Simulation summary

hexagonal Sc₂ZnAl₃ [#194] by GGA-PBEsol -> c33 169.7 GPa, c44 63.40 GPa, ν (Hill average) 0.207, longitudinal acoustic velocity (polycrystalline average) 6.908 km/s, polycrystalline transverse sound velocity 4.198 km/s, θD from elastic constants 533.6 K